Calculated properties

Crystal & Space group & Theory & Remark & Maximum magnetic moment on an individual atom [Bohr magnetons] & Magnetisation μ$_{0M}$ [T] & Energy gain of the FM state over the most stable alternative spin configuration [meV per magnetic atom] \\
\hline
Bi17W3O34 & P1 & r²SCAN+U & the magnetic order is undecided & 0.35 & 0.01 & 0.0 \\